Ba2CoPtN (P4/mmm), at 6 GPa; DFT-PBEsol; relative volume change: -6.969 %
W2CrSe4Te2 (P3m1), at 2 GPa; r2SCAN+rVV10; relative volume change: -4.478 %
NbCo3NiAg (R3m), at 2 GPa; DFT-r2SCAN; relative volume change: -1.017 %
Ba2GaO3Br (P4/nmm), at 3 GPa; DFT-HSE06; relative volume change: -7.715 %
CrMoN2 (P4/mmm, no. 123), at 6 GPa; DFT-PBEsol; relative volume change: -1.844 %
CePtSi (I41md, no. 109), at 1.5 GPa; DFT-r2SCAN; relative volume change: -1.159 %
C22H14 (pentacene) (P-1, no. 2), at 0.5 GPa; HSE06+D3; relative volume change: -3.687 %
HgB2C8N8 (P-3m1, no. 164), at 1.5 GPa; HSE06+D3; relative volume change: -6.570 %
FeNi5As (P4/mmm, no. 123), at 2.5 GPa; DFT-PBEsol; relative volume change: -1.243 %
VTe2 (vanadium(IV) telluride) (R3m, no. 160), at 1.5 GPa; rev-vdW-DF2; relative volume change: -3.562 %
Hf3ZrSe3Te5 (P3m1), at 1 GPa; r2SCAN+D3(BJ); relative volume change: -3.260 %
Pr2Zr2O5S2 (I4/mmm), at 5 GPa; DFT-PBEsol; relative volume change: -3.579 %